{"compound": "silicon carbodiimide nitride", "space_group": "Aea2, No. 41", "system": "K substituting for Si", "method": "r²SCAN", "d_NN(K–N) at q = +3 [Å]": 2.68, "K off-site displacement, q = +3 [Å]": 3.93, "d_NN(K–N) at q = +1 [Å]": 2.72, "K off-site displacement, q = +1 [Å]": 2.65, "d_NN(K–N) at q = -1 [Å]": 2.56, "K off-site displacement, q = -1 [Å]": 1.67}
{"compound": "rhombohedral yttrium oxyfluoride", "space_group": "R3̄m, No. 166", "system": "Au substituting for Y", "method": "HSE06", "remark": "a charge may not be stable", "ZPL energy for electron capture by the -1 charge state [eV]": 3.53, "d_FC (electron capture, initial charge state -1) [eV]": 1.76, "avg. phonon energy (e⁻ capture at q = -1) [meV]": 56, "lower bound on the HR factor for electron capture at charge -1": 31.6, "classical electron capture barrier for charge state -1 [eV]": 0.44, "E_em (radiative e⁻ capture, initial charge -1) [eV]": 1.76}
{"compound": "a Si dangling bond (backed by one Ge, one O and one Si) near the interface of SiO2 on Si0.5Ge0.5(001) strained to Si", "system": "0.7 Å into the Si0.5Ge0.5 from interface 2, total charge 0, reaction: Si-H + H′2 → Si-H′ + HH′", "method": "r²SCAN", "remark": "one path at one site in one model; the reactants have a lower arrangement; the products have a lower arrangement; the same calculation in HSE06 missed its lab check", "reaction energy (negative = exothermic) [eV]": 0.20}
{"compound": "initially bare amorphous InGaZnO4, then modified (O replaced by 2 F: 7.7 per nm²)", "system": "recoil ejection of In from the surface, kick along the outward normal to the In atom, which has 2 In-O and 4 In-F bonds to the surface and lies 1.78 Å below the highest atom, 1.16 nm² cell at 0 K, one trajectory after a recoil of 8.822 eV, the departing fragment being the kicked atoms with any ligands that hung on them, less any that have broken away", "method": "r²SCAN molecular dynamics", "remark": "may be off, as the trajectory didn't conserve energy well; a learned potential made the glass", "fragment rise at 14.87 fs [Å]": 0.56, "fragment rise at 31.3 fs [Å]": 1.09, "fragment rise at 49.3 fs [Å]": 1.57, "fragment rise at 70.3 fs [Å]": 2.01, "fragment rise at 106.3 fs [Å]": 2.52, "fragment rise at 166.31 fs [Å]": 3.01}
{"compound": "the gas-phase ion-pair formation e⁻ + V(O)Et3 → V(O)Et2⁻ (rearranged) + C2H5⁺ + e⁻", "method": "r²SCAN-D4//ωB97X-D3(BJ)", "remark": "not checked against measurements", "E_th (thermochemical, 0 K) [eV]": 9.47}
{"compound": "gas-phase ion-pair formation e⁻ + MgCp(CF3) → MgCp⁺ + CF3⁻ + e⁻", "method": "B2GP-PLYP-D3(BJ)//ωB97X-D3(BJ)", "remark": "not checked against measurements", "E_th (thermochemical, 0 K) [eV]": 7.84}
{"compound": "Ge(110), with one H on each top Ge atom", "system": "etch step (*Ge)(*GeH)GeF2 + HF(g) → (*GeH)GeF3 + *GeH (HF breaking the Ge-Ge back bond; once the site has reacted with 1 HF), 1.36 nm² cell", "method": "r²SCAN+rVV10", "remark": "this method missed its lab check on barriers; a higher saddle may lie on the way", "intrinsic activation barrier (referenced to the adsorbed reactants) [eV]": 1.52, "transition-state energy minus the sum of the isolated reactant energies [eV]": 1.11, "reverse barrier [eV]": 1.67}
{"compound": "P diffusion into the stepped Rh(211) surface", "system": "1.4 P/nm², surface → subsurface (2.15–4.3 Å), most stable sites", "method": "rev-vdW-DF2 + harmonic transition-state theory", "remark": "not checked against measurements; a lower route may have been missed", "rate constant at 200 °C expressed as log₁₀(k/s⁻¹)": -31.4, "rate constant at 300 °C expressed as log₁₀(k/s⁻¹)": -23.8, "rate constant at 400 °C expressed as log₁₀(k/s⁻¹)": -18.4}
{"compound": "reaction (CH3)2NNH2* → N(CH3)2* + NH2* on Ru(0001) precovered with 1.3 dmpd per nm²", "system": "1.59 nm² cell, dmpd: 2,4-dimethylpentadienyl", "method": "optB88-vdW//rev-vdW-DF2", "remark": "the same calculation in rev-vdW-DF2 missed its lab check on clean surfaces' barriers; any barrier to entering the layer is left out", "apparent activation energy relative to the gas-phase reactant [eV]": -1.12}
{"compound": "bare (101) surface of anatase TiO₂", "system": "Hf atom (in C4H12HfN2; bonded to 2 N, and to 4 O of the surface) of the adsorbed product of the step Hf(NMe2)3* → Hf(NMe2)2* + NMe2* (earlier: Hf(NMe2)4 dissociates at its bond to NMe2), coverage = 0.86/nm2", "method": "PBEsol ΔSCF on r²SCAN+rVV10 geometries", "remark": "not checked against measurements; the product may have lower forms; less sure for a transition metal in a compound", "ΔBE(Hf 4f7/2) vs. Hf bound to 4 N in Hf(NMe2)4(g) [eV]": 1.34}
{"compound": "rock-salt magnesium oxide", "system": "defect pair of Ti substituting for Mg and B substituting for Mg, charge +1, spin 1, about C1 symmetry, nucleus: O with 1 B at 1.39 Å, 3 Mg at 2.11 to 2.26 Å and 1 Ti at 2.25 Å, 2.25 Å from the atom with the most spin", "method": "DD-PBE0 on HSE06 geometries", "Fermi contact hyperfine coupling a_iso of ¹⁷O [MHz]": -2.04, "axial component of the ¹⁷O hyperfine tensor, (A∥ − A_iso)/2 [MHz]": 0.71, "e²qQ/h for ¹⁷O [MHz]": -3.86, "Voronoi spin population of the atom [electrons]": 0.050}
{"compound": "a-InGaZnO (In:Ga:Zn = 2:1:3)", "system": "Zn atom (bonded to 4 O; 3.39 Å from the defect) at interstitial H (charge -1; as H on metal; nearest metals In at 1.8 Å, Zn at 2.4 Å, Zn at 2.5 Å, In at 2.8 Å and Zn at 3.0 Å)", "method": "r²SCAN", "remark": "such values missed their lab check; a learned potential made the glass; usually not the lowest form at this charge", "electric quadrupole interaction constant C_Q(⁶⁷Zn) [MHz]": -28.4, "electric-field-gradient (EFG) asymmetry η": 0.46}